Computed values

SnReO4Cl (space group Pmn21) by r2SCAN + SOC => electronic band gap at the r2SCAN+SOC level 2.88 eV
Cs2Zr(BO3)2 (space group R-3m) by r2SCAN + SOC => electronic band gap at the r2SCAN+SOC level 4.02 eV
Rb3VO(CO3)(O2)2 (space group Cm) by r2SCAN + SOC => electronic band gap at the r2SCAN+SOC level 2.67 eV
Ca2TiO4 (space group I4/mmm) by r2SCAN + SOC => electronic band gap at the r2SCAN+SOC level 2.35 eV
W2SeS3 (space group Pm) by r2SCAN + SOC => electronic band gap at the r2SCAN+SOC level 1.01 eV
Sn2Sb2Se5 (space group P-3m1) by r2SCAN + SOC => electronic band gap at the r2SCAN+SOC level 0.18 eV
K3Cu3Nb2Se8 (space group C2/c) by r2SCAN + SOC => electronic band gap at the r2SCAN+SOC level 1.78 eV
Sr3PdSi2 (space group P21/c) by r2SCAN + SOC => electronic band gap at the r2SCAN+SOC level 0.08 eV
Zr(IO3)4 (space group P4/n) by r2SCAN + SOC => electronic band gap at the r2SCAN+SOC level 3.73 eV
InGa2AlS6 (space group C2/c) by r2SCAN + SOC => electronic band gap at the r2SCAN+SOC level 1.75 eV
sodium hexafluoroarsenate (space group Fm-3m) by r2SCAN + SOC => electronic band gap at the r2SCAN+SOC level 6.54 eV
K2ZnPb (space group Cmcm) by r2SCAN + SOC => electronic band gap at the r2SCAN+SOC level 0.46 eV
C13H12BrN3O4 (space group Cc) by r2SCAN + SOC => electronic band gap at the r2SCAN+SOC level 2.86 eV
Na2PbThSe4 (space group P2/m) by r2SCAN + SOC => electronic band gap at the r2SCAN+SOC level 1.78 eV
La5GaTe8 (space group I-4) by r2SCAN + SOC => electronic band gap at the r2SCAN+SOC level 1.15 eV
K3Tl4InBr8 (space group R-3m) by r2SCAN + SOC => electronic band gap at the r2SCAN+SOC level 1.99 eV
CdGaIO6 (space group P-31c) by r2SCAN + SOC => electronic band gap at the r2SCAN+SOC level 2.31 eV
K2Tc3S6 (space group C2/c) by r2SCAN + SOC => electronic band gap at the r2SCAN+SOC level 1.26 eV
C5H12N2O3 (space group P2/c) by r2SCAN + SOC => electronic band gap at the r2SCAN+SOC level 5.83 eV
SrLaAgTe2S (space group Cmcm) by r2SCAN + SOC => electronic band gap at the r2SCAN+SOC level 1.15 eV
Cu2ZnSiTe2S2 (space group C2) by r2SCAN + SOC => electronic band gap at the r2SCAN+SOC level 1.03 eV
CaYAsS (space group R3m) by r2SCAN + SOC => electronic band gap at the r2SCAN+SOC level 0.62 eV
CsCO2N4 (space group P-1) by r2SCAN + SOC => electronic band gap at the r2SCAN+SOC level 1.66 eV
MgGe2O5 (space group C2/c) by r2SCAN + SOC => electronic band gap at the r2SCAN+SOC level 3.29 eV